Simulation summary

A full inhibitor layer of 1,2-ethanedithiol (bound by ethanedithiol → C2H5S2* + H*, opening a bond of the surface) on amorphous SiO2 with 4.1 OH/nm² (1.45 nm² cell, 3.4 molecules per nm²) was studied in rev-vdW-DF2//r2SCAN+rVV10 (remark: r2SCAN+rVV10 missed its lab check on layers' densities and losses; one patch of a glass that a learned potential made; sensitive to the site; the slab has a lower form; this layer may not form), where its mean reaction energy per molecule equals -0.43 eV and its reaction energy of putting back the most weakly held molecule equals -0.39 eV.

Within PBEsol ΔSCF on r2SCAN+rVV10 geometries, an N atom (in C11H24N3Zr; bonded to 2 C and Zr, and to Ga of the surface) of reacted ZrCp(NMe2)3 (turned into C11H24N3Zr (with H from the slab, on Ga and O)) on amorphous InGaZnO4 with 6.9 OH groups/nm² (coverage 0.86 per nm²) (remark: its lab check passed, but had no case like this; one small patch, and a learned potential made the glass; the surface is metastable, as it has a lower form; other products may be lower) is found to have a core-level N 1s binding energy (from the vacuum level of the adsorbate-free surface, calibrated to one measured line) of 403.79 eV.